## Al2Ga5As4Sb3 (R3m, No. 160)
HSE12s results
computed band gap: 0.35 eV

## Ni8SnGe (C2/m)
rVV10 results
computed band gap: 0.00 eV

## InGa4PBi4 (R3m, No. 160)
optB88-vdW results
computed band gap: 0.00 eV

## ordered Zr0.75Ti0.25S2 (R-3m, No. 166)
r2SCAN results
computed band gap: 0.75 eV